Computed values

Within hybrid DFT (HSE06), MoN2F4 (P-1) (at 4 GPa) is found to have a maximum spin magnetic moment on a single atom of 1.215 μB.